DFT results

[r2SCAN-D4//ωB97X-D3(BJ)] gas-phase abstraction reaction of Cl atoms with GeH4 to give GeH3 and HCl: ΔH of reaction at 298 K = -81.5 kJ/mol
[r2SCAN molecular dynamics] silicon (Fd-3m), primary Si recoil, PKA coordinated by 4 Si, 144-atom supercell, 0 K, recoil direction [0.77 -1 0.16], 43° from the direction to a bonded neighbor, impact parameter 0.7 Å with the Si atom 3.8 Å ahead, single trajectory, PKA energy 14.3 eV: E_kin of the PKA at 3.42 fs = 13.58 eV, E_kin of the PKA at 5.77 fs = 12.39 eV, E_kin of the PKA at 8.25 fs = 10.87 eV, E_kin of the PKA at 10.9 fs = 9.44 eV, E_kin of the PKA at 16.7 fs = 8.05 eV, E_kin of the PKA at 24.54 fs = 6.40 eV